Simulation summary

[Meep, on r2SCAN+D4 with the gap of HSE06] PtS2 (platinum disulphide) (space group R-3m): wire-grid polarizer extinction ratio at 248 nm = 26.9 dB, wire grid polarizer transmission (248 nm) = 45 %
[DFT-r2SCAN] Lu2Mg2BeHfTi2O12 (space group I4_1/acd): bulk modulus K = 166 GPa
[DFT-r2SCAN] AgSe (space group Pbca), (001) surface: E_vac − E_VBM = 4.96 eV
[DFT-r2SCAN] CaLu3CO3 (space group R3m): spectral width of the hyperbolic region = 0.14 eV, chroma C* = 8, L* value = 45, CIE a* = 7, b* (yellowness/blueness) = -4, minimum ħω_p over polarizations = 2.49 eV
[DFT-r2SCAN] Mg3ZnInAsSe4 (space group R3m): atomic volume = 26.1 Å³ per atom
[AMSET without the carriers' screening of phonons (r2SCAN's bands fitted to HSE06's, with spin-orbit coupling)] PbPtS3 (space group Pnma), temperature: 600, bands: hse06, carriers: electrons, doping: 19: μn at 600 K from AMSET = 20 cm²/Vs, electron drift mobility along the second-best axis at T = 600 K from AMSET = 16 cm²/Vs, ratio of POP to total scattering rate for electrons in the pristine crystal at T = 600 K = 98 %, Fröhlich scattering rate for electrons in the pristine material at 600 K = 141.8 per ps, AMSET-calculated mobility at 600 K for an electron concentration of 10¹⁹ cm⁻³ = 19 cm²/Vs, electrical conductivity at an electron concentration of 10¹⁹ cm⁻³ and 600 K (AMSET) = 31 S/cm
[DFT-r2SCAN] MgRhIn2 (space group Fm-3m): crystallographic density Dx = 8.13 g cm⁻³, formation energy with respect to competing phases = 165 meV/atom, atomization energy per atom = 3.24 eV per atom, Fermi-level density of states = 0.34 per eV per atom
[B3LYP] CaGe3Se4 (space group R3) (remark: without LO-TO splitting): highest phonon wavenumber at q = 0 (without LO–TO splitting) = 194 cm^-1
[r2SCAN+U] SrFeP2O7 (space group P2_1/c): site magnetic moment (max.) = 3.40 μB, magnetisation μ0M = 0.00 T, E(lowest non-FM order) − E(FM) = -1 meV per magnetic atom
[r2SCAN+rVV10] ZnIn22SnO32 (space group P-42m): ρλ figure of merit = 45.8 10⁻¹⁶ Ω m², ρ0λ along the optimal transport axis = 44.8 10⁻¹⁶ Ω m², ρλ along the worst axis = 46.4 10⁻¹⁶ Ω m², majority-minus-minority spin polarisation of the current = 0.00 %
[DFT-PBEsol] AcNiGe3 (space group I4mm): atomic volume = 19.2 Å³ per atom
[r2SCAN's bands fitted to HSE06's (with spin-orbit coupling)] CuHg2AlTe4 (space group Pmn2_1), temperature: 300, bands: hse06, carriers: electrons, doping: 19: band gap used in the calculation (HSE06 with spin-orbit coupling) = 0.74 eV
[DFT-r2SCAN] CaO2 (calcium dioxide) (space group C2/c): bulk modulus K = 103 GPa
[DFT-HSE06] LiAlSiS4 (space group I-4): calculated smallest valence-to-conduction band separation at the same k-point = 4.69 eV
[Boltzmann equation in r2SCAN+rVV10] sulvanite-type copper tantalum telluride, temperature: 300: orientation-averaged phonon thermal conductivity at 300 K from r²SCAN Boltzmann transport calculations = 5.06 W m⁻¹ K⁻¹, κ_lat along the lowest-conductivity axis (T = 300 K, BTE, r²SCAN) = 5.06 W m⁻¹ K⁻¹, r2SCAN Boltzmann-transport lattice thermal conductivity anisotropy (highest/lowest direction) at 300 K = 1.00, mean phonon Γ/ω at 300 K (r2SCAN BTE) = 1.03 %, off-diagonal share of the lattice thermal conductivity at 300 K from r2SCAN Boltzmann transport = 1.03 %
[r2SCAN+U] FeSbO3 (space group Pnma): rigidity modulus = 73 GPa, modulus of elasticity = 190 GPa
[DFT-r2SCAN] TiVMnFe5 (space group P4/mmm): site magnetic moment (max.) = 2.92 μB, magnetisation μ0M = 1.27 T, absolute spin polarisation at the Fermi level = 47 %
[DFT-r2SCAN] MgTi3Ta2Mo2C8 (space group R-3m): bulk modulus K = 272 GPa
[DFT-r2SCAN] wurtzite AlSb (space group P63mc): rigidity modulus = 32 GPa, modulus of elasticity = 80 GPa; vs measured: AlSb (zincblende, F-43m): shear modulus = 31.1 GPa (isotropic polycrystal average), Young's modulus = 79.4 GPa (isotropic polycrystal average)
[DFT-HSE06] Mg2OSe (space group Pmmn): calculated VBM–CBM gap = 3.57 eV
[Boltzmann equation in PET-MAD, on a structure that the potential relaxed and DFT didn't] LaSc3O6 (space group Ia-3), temperature: 300: average phonon thermal conductivity at 300 K from Boltzmann transport with an ML potential = 1.50 W m⁻¹ K⁻¹, lattice thermal conductivity along the most conductive direction at 300 K from the Boltzmann transport equation with a machine-learned potential = 1.50 W m⁻¹ K⁻¹, lowest principal lattice thermal conductivity (LTC) at 300 K from a phonon BTE calculation with a machine learning potential (MLP) = 1.50 W m⁻¹ K⁻¹, lattice thermal conductivity anisotropy ratio κ_max/κ_min at 300 K (BTE, machine-learned potential) = 1.00, directionally averaged lattice thermal conductivity κL of the isotopically pure crystal at 300 K from the phonon BTE with an ML potential = 1.50 W m⁻¹ K⁻¹, mode-averaged relative phonon linewidth ⟨Γ/ω⟩ (MLFF + BTE, 300 K) = 7.11 %
[r2SCAN+rVV10] Dy4MgAl2ZrO12 (space group P-1): atomic volume = 11.1 Å³ per atom
[r2SCAN+rVV10] Rb4Pd (space group P-3m1): rigidity modulus = 2 GPa, modulus of elasticity = 5 GPa
[r2SCAN+U] K3Ni2SbO6 (space group P6_3/mcm): site magnetic moment (max.) = 1.71 μB, magnetisation μ0M = 0.00 T, E(lowest non-FM order) − E(FM) = -1 meV per magnetic atom
[DFT-HSE06] MgSi10C10 (space group P3m1): calculated smallest valence-to-conduction band separation at the same k-point = 1.70 eV, crystallographic density Dx = 3.13 g cm⁻³, formation energy with respect to competing phases = 51 meV/atom
[DFT-r2SCAN] Ti3SiN2 (space group P6_3/mmc): E_f = -1.52 eV per atom
[r2SCAN+rVV10] CuAu3Ga3AlTe8 (space group P-4): thermal-conductivity-weighted median phonon mean free path at 300 K from r2SCAN BTE calculations = 5.4 nm, Tr(κL)/3 of the isotopically pure material at 300 K (BTE, r2SCAN functional) = 0.43 W m⁻¹ K⁻¹, τ_4ph⁻¹/τ_tot⁻¹ for heat-carrying modes (r2SCAN-BTE, T = 300 K) = 30.5 %
[DFT-r2SCAN] Mg5ZnSn6Sb12 (space group I-4): rigidity modulus = 20 GPa, modulus of elasticity = 51 GPa
[DFT-r2SCAN] LiCd (space group P-6m2): E_f = -0.15 eV per atom
[Ziman's formula (on r2SCAN's electron-phonon coupling, with PBEsol's spin-orbit correction)] Sc5Sb4Se (space group I4/m), spin-orbit: if heavy: d ln ρe-ph/dT at T = 300 K (r2SCAN, SOC-corrected where applicable) = 0.370 % per K
[r2SCAN, with independent particles] AlB2-type zirconium boride: imaginary part of the film's refractive index at 248 nm = 1.96, film refractive index at 248 nm = 2.16
[DFT-r2SCAN] delafossite CuScO2 (space group R-3m), temperature: 300: r2SCAN BTE lattice thermal conductivity along c at 300 K = 28.96 W m⁻¹ K⁻¹, r2SCAN lattice thermal conductivity to linear CTE ratio κL/α at 300 K = 6.17 MW/m